Formula	Symmetry	System	Functional	Remark	Result
the aqueous cleavage of the Si-N bond of SiF2-NH in the ring SiF2NH(SiH2NH)3 (a cluster model of silicon nitride) by HF	-	3 further explicit waters, etchant at 1 mol/L, associative path	PBE0-D3(BJ)/SMD//B3LYP-D4	this method missed its lab check	relative Gibbs energy of intermediate 3 (adduct, 25 °C, separated reactants = 0) 15.0 kJ/mol; Gibbs free energy of the fourth intermediate (adduct) relative to the separated reactants at 25 °C 18.1 kJ/mol; ΔG(TS4) vs. separated reactants (3 H transfers, 25 °C) 27.8 kJ/mol; Gibbs energy change from the separated reactants to the fifth intermediate (adduct) at 25 °C -40.5 kJ/mol; free energy of TS5 (Si-N bond breaking) at 25 °C with respect to the separated reactants -7.8 kJ/mol; ΔG(separated reactants → product complex) at 25 °C -42.2 kJ/mol
Al(C2H5)F* → AlF* + C2H5* on aluminum-terminated D0₂₃-phase ZrAl3(110)	-	-	optB88-vdW//rev-vdW-DF2	the same calculation in rev-vdW-DF2 missed its lab check; the top lies below the separated reactants or products	Ea from the adsorbed reactant 0.52 eV
β-Si3N4(0001) surface with 6.0 NH2 and 6.0 NH groups per nm²	-	N atom (in a molecule with no bond to the surface; bonded to 2 H and C; accepting an H bond from N, donating 2 H bonds to N) of intact adsorbed (3-aminopropyl)triethoxysilane, surface coverage 0.67 nm⁻²	r2SCAN ΔSCF on r2SCAN+rVV10 geometries	not checked against measurements	core-level N 1s binding-energy shift (relative to N bonded to 2 H and C in gaseous APTES) -2.03 eV; initial-state part of the N 1s shift (relative to N bonded to 2 H and C in gaseous APTES) -0.56 eV; final-state (screening) part of the N 1s shift (relative to N bonded to 2 H and C in gaseous APTES) -1.47 eV
Si2N2O	Cmc21	Al on Si's site next to P on Si's site, charge +1, spin 1/2, about C1 symmetry, nucleus: Si with 1 O at 1.62 Å and 3 N at 1.70 to 1.76 Å, 1.76 Å from the atom with the most spin	DD-PBE0 on HSE06 geometries	-	N↑ − N↓ in the atom's Voronoi cell -0.001 electrons
Fe_6 cluster on monolayer MoSe2	-	unreacted with the surface	PBEsol	the same calculation in r2SCAN+rVV10 missed its lab check; rests on an intact structure that is metastable against reacting with the surface; the flat form isn't level	energy of the non-flat (heaped or upright) geometry referenced to the flat-lying geometry -1.79 eV
quartz-type germanium oxide	-	defect pair of a P substitutional on Ge and an Y substitutional on Ge, charge +1, spin 1/2, about C1 symmetry, nucleus: Ge with 4 O at 1.74 Å, 4.42 Å from the atom with the most spin	r2SCAN on HSE06 geometries	a lower, rearranged state exists; the isotropic part lacks core polarization	a_iso(⁷³Ge) 1.07 MHz; b(⁷³Ge) (hyperfine tensor with A∥ = a + 2b) -0.02 MHz
hydroxylated β-Ga2O3(010) surface with 5.8 terminal and 5.8 bridging OH groups per nm²	-	C atom (in C11H25HfN3; bonded to 3 H and N; C-N 1.47 Å) of reacted HfCp(NMe2)3 (turned into C11H25HfN3 (with H2 from the slab, on O)), surface coverage 0.73 nm⁻²	r2SCAN ΔSCF on r2SCAN+rVV10 geometries	not checked against measurements; other products may be lower	C 1s binding energy shift vs. C bound to 3 H and N in HfCp(NMe2)3 vapor 0.97 eV; initial-state contribution to the C 1s core-level shift relative to C bonded to 3 H and N in gas-phase HfCp(NMe2)3 1.50 eV; final-state (relaxation) contribution to the C 1s binding-energy shift vs C bound to 3 H and one N in gaseous CpHf(NMe2)3 -0.53 eV
tetragonal PbTiO3	P4mm	Ir on Pb's site	r2SCAN	-	QTAIM charge of the Ir atom with the defect in the +3 charge state 1.95 e; QTAIM charge of the Ir atom with the defect in the +2 charge state 1.62 e; QTAIM charge of the Ir atom with the defect in the +1 charge state 1.28 e; QTAIM charge of the Ir atom with the defect in the 0 charge state 0.94 e; QTAIM charge of the Ir atom with the defect in the -1 charge state 0.60 e